BaNiGa (C2/m, No. 12)
functional: r2SCAN+rVV10
imaginary part of the interband dielectric function at 0.5 eV: 53
imaginary part of the interband dielectric function at 0.75 eV: 45
imaginary part of the interband dielectric function at 1 eV: 36
imaginary part of the interband dielectric function at 1.25 eV: 21
imaginary part of the interband dielectric function at 1.5 eV: 17
imaginary part of the interband dielectric function at 2 eV: 12

Ca2YS3 (Immm)
functional: r2SCAN
imaginary part of the interband dielectric function at 3 eV: 0.31
imaginary part of the interband dielectric function at 5 eV: 4.2

LaY2Pd9 (R-3m)
functional: r2SCAN
imaginary part of the interband dielectric function at 0.5 eV: 45
imaginary part of the interband dielectric function at 0.75 eV: 37
imaginary part of the interband dielectric function at 1 eV: 36
imaginary part of the interband dielectric function at 1.25 eV: 35
imaginary part of the interband dielectric function at 1.5 eV: 33
imaginary part of the interband dielectric function at 2 eV: 24

Y6BiTe5 (C2/m, No. 12)
functional: r2SCAN+rVV10
imaginary part of the interband dielectric function at 3 eV: 5.8
imaginary part of the interband dielectric function at 5 eV: 9.5

AgBiSbS4 (Imma, No. 74)
functional: r2SCAN+rVV10
imaginary part of the interband dielectric function at 0.5 eV: 5.2
imaginary part of the interband dielectric function at 0.75 eV: 4.7
imaginary part of the interband dielectric function at 1 eV: 0.78
imaginary part of the interband dielectric function at 1.25 eV: 1.7
imaginary part of the interband dielectric function at 1.5 eV: 1.6
imaginary part of the interband dielectric function at 2 eV: 2.7

TiMnRhIr (F-43m, No. 216)
functional: r2SCAN
imaginary part of the interband dielectric function at 3 eV: 26
imaginary part of the interband dielectric function at 5 eV: 12

Zr6NbRh5 (Immm, No. 71)
functional: r2SCAN
imaginary part of the interband dielectric function at 0.5 eV: 92
imaginary part of the interband dielectric function at 0.75 eV: 62
imaginary part of the interband dielectric function at 1 eV: 47
imaginary part of the interband dielectric function at 1.25 eV: 41
imaginary part of the interband dielectric function at 1.5 eV: 33
imaginary part of the interband dielectric function at 2 eV: 22

HfRhPt6 (P4/mmm, No. 123)
functional: r2SCAN
imaginary part of the interband dielectric function at 3 eV: 17
imaginary part of the interband dielectric function at 5 eV: 9.1

LaNiC (P-1, No. 2)
functional: r2SCAN
imaginary part of the interband dielectric function at 0.5 eV: 15
imaginary part of the interband dielectric function at 0.75 eV: 10
imaginary part of the interband dielectric function at 1 eV: 11
imaginary part of the interband dielectric function at 1.25 eV: 16
imaginary part of the interband dielectric function at 1.5 eV: 16
imaginary part of the interband dielectric function at 2 eV: 15

Mo5Re24 (I-43m)
functional: r2SCAN
imaginary part of the interband dielectric function at 3 eV: 24
imaginary part of the interband dielectric function at 5 eV: 18

La2Ni4AuGe3 (P-4m2, No. 115)
functional: r2SCAN
imaginary part of the interband dielectric function at 0.5 eV: 70
imaginary part of the interband dielectric function at 0.75 eV: 35
imaginary part of the interband dielectric function at 1 eV: 28
imaginary part of the interband dielectric function at 1.25 eV: 19
imaginary part of the interband dielectric function at 1.5 eV: 19
imaginary part of the interband dielectric function at 2 eV: 17

Rh2NbIn (I4/mmm, No. 139)
functional: r2SCAN
imaginary part of the interband dielectric function at 3 eV: 24
imaginary part of the interband dielectric function at 5 eV: 8.5